First-principles data

LAK on r²SCAN geometries run on amorphous InGaZnO4 with a low mass density of 5.24 g cm⁻³, Ga atom (bonded to 4 O; 2.76 Å from the defect) at an O vacancy (charge +2; the missing O was bonded to 2 Ga and 1 Zn; nearest metals Zn at 1.7 Å, Ga at 2.6 Å, Ga at 2.8 Å, Ga at 3.6 Å and Ga at 3.7 Å) (remark: such values missed their lab check; a learned potential made the glass; includes a lasting rearrangement of the glass) finished: ⁷¹Ga quadrupole coupling constant (C_Q) = 16.4 MHz